Simulation summary

We ran PET-MAD-S 1.6 (machine-learned potential) on Na<sub>3</sub>Sr<sub>3</sub>AsSb<sub>2</sub> (#189) and found that its elastic constant C44 is 26.74 GPa, its highest zone-centre vibration of the computed cell is 201.4 cm⁻¹, its Poisson's ratio (Hill average) is 0.198, its longitudinal speed of sound in a polycrystal is 3.995 km/s, its transverse speed of sound in a polycrystal is 2.452 km/s and its elastic Debye temperature is 258.4 K. When Hf<sub>2</sub>Mn<sub>3</sub>Ga (#194) is calculated with SevenNet-l3i5 (machine-learned potential), the elastic constant C44 is 16.84 GPa, the Poisson's ratio (Hill average) is 0.410, the longitudinal speed of sound in a polycrystal is 4.221 km/s, the transverse speed of sound in a polycrystal is 1.649 km/s and the elastic Debye temperature is 227.1 K. We ran r²SCAN on HfFe<sub>5</sub> (#216) and found that its elastic constant C44 is 103.3 GPa, its largest spin moment on one atom is 3.037 μB, its Poisson's ratio (Hill average) is 0.262, its longitudinal speed of sound in a polycrystal is 5.540 km/s, its transverse speed of sound in a polycrystal is 3.146 km/s and its elastic Debye temperature is 439.2 K. When RhCo<sub>8</sub> (#139) is calculated with SevenNet-0 (machine-learned potential), the elastic constant C44 is 87.06 GPa, the Poisson's ratio (Hill average) is 0.361, the longitudinal speed of sound in a polycrystal is 5.363 km/s, the transverse speed of sound in a polycrystal is 2.498 km/s and the elastic Debye temperature is 374.2 K.